Ca$_{2}$SiS$_{4}$ [Fddd, No. 70], sodium substitutional on calcium (Na$_{\mathrm{Ca}}$), 1/8 substitution by LDA (remark: doubtful: it includes the strain energy of another functional's geometry) -> substitutional energy 3.3 eV
PtTl$_{2}$Cl$_{4}$Br$_{2}$(101) surface [I4/mmm, No. 139], t$_{film}$ = 11.4 Å by HSE06 -> mean NN distance 2.578 angstrom, slab thickness between the outermost nuclei 8.965 angstrom, smallest interatomic separation 2.317 angstrom